Simulation summary

IrLuSi3 [No. 107]
functional: PBEsol
density of states within about 0.2 eV of the Fermi level: 0.264 states/eV per atom
shear modulus (Hill average): 54.98 GPa
Young's modulus (Hill average): 146.2 GPa
elastic constant C11: 209.7 GPa
elastic constant C12: 88.70 GPa
elastic constant C13: 113.1 GPa

AlGa2InSb4 [No. 12]
functional: r2SCAN
density of states within about 0.2 eV of the Fermi level: 0.479 states/eV per atom

C54 TiSi2 [No. 70], +1% biaxial strain parallel to (010)
functional: TASK
density of states within about 0.2 eV of the Fermi level: 0.326 states/eV per atom

NiAs-type NbS
functional: AM05
density of states within about 0.2 eV of the Fermi level: 0.690 states/eV per atom
mean Fermi velocity: 5.263 10⁵ m/s

Zn3HfAg2 [No. 123]
functional: HSE06
density of states within about 0.2 eV of the Fermi level: 0.331 states/eV per atom

CoVSi [No. 186]
functional: r2SCAN
density of states within about 0.2 eV of the Fermi level: 0.268 states/eV per atom

WMoRuNi [Pmmm]
functional: SCAN
density of states within about 0.2 eV of the Fermi level: 0.535 states/eV per atom
mean Fermi velocity: 5.303 10⁵ m/s

WPt5 [P-62m], +3% uniaxial strain along [1-100], other dimensions held
functional: PBEsol
density of states within about 0.2 eV of the Fermi level: 1.102 states/eV per atom
energy relative to the unstrained cell: 17.04 meV/atom
uniaxial stress, positive in tension: 11.38 GPa

Nb [Fddd]
functional: HSE06
density of states within about 0.2 eV of the Fermi level: 0.899 states/eV per atom
mean Fermi velocity: 6.393 10⁵ m/s

In2Zr [No. 70]
functional: HSE06
density of states within about 0.2 eV of the Fermi level: 0.703 states/eV per atom

Al3Cu2PdZr2Sc [No. 38]
functional: r2SCAN+D3(BJ)
density of states within about 0.2 eV of the Fermi level: 0.604 states/eV per atom

PtTa2 [No. 139]
functional: r2SCAN
density of states within about 0.2 eV of the Fermi level: 0.917 states/eV per atom
mean Fermi velocity: 4.049 10⁵ m/s

Al3Rh2Ta [No. 123]
functional: r2SCAN
density of states within about 0.2 eV of the Fermi level: 0.330 states/eV per atom

Ga2CuAgTi2 [No. 187], under 12 GPa pressure
functional: PBEsol
density of states within about 0.2 eV of the Fermi level: 0.783 states/eV per atom

AlNi7 [No. 139]
functional: MS-B86bl
density of states within about 0.2 eV of the Fermi level: 0.952 states/eV per atom
spin polarisation near the Fermi level: -55.34 %
largest spin moment on one atom: 0.675 μB

Ni2Mo3 [No. 12], lattice fixed to that of Fe3Ni2
functional: optB86b-vdW
density of states within about 0.2 eV of the Fermi level: 0.402 states/eV per atom